Q: What does r2SCAN+rVV10 give for OsRb2Br6 (I4/mmm, tetragonal)?
A: The field gradient Vzz (Rb) is -0.91 ×10²¹ V/m², the field gradient's asymmetry (Rb) is 0.00, the quadrupole coupling size (Rb) is 2.92 MHz and the highest NQR line (Rb) is 1.46 MHz.

Task: estimate the r2SCAN+rVV10 result for Cs2FeTiS4 (Fddd).
Answer: field gradient Vzz (Ti) -2.76 ×10²¹ V/m², field gradient's asymmetry (Ti) 0.47, quadrupole coupling size (Ti) 16.5 MHz, highest NQR line (Ti) 3.45 MHz, field gradient Vzz (S) 2.39 ×10²¹ V/m² and field gradient's asymmetry (S) 0.71